formula	symmetry	case	method	remark	largest on-site spin moment [Bohr magnetons]
CrBr2	P-1	under biaxial strain of -1% in the (001) plane	LDA	-	4.001
Nb4CrGe	P4/mcc	-	PBE	-	0.000
Mn2ZrTiO6	R3	+3.6% biaxial strain parallel to (0001), zero out-of-plane strain	LDA+U	not the ground state	4.606
RbLaMnO3	C2/m	-	r2SCAN	-	4.310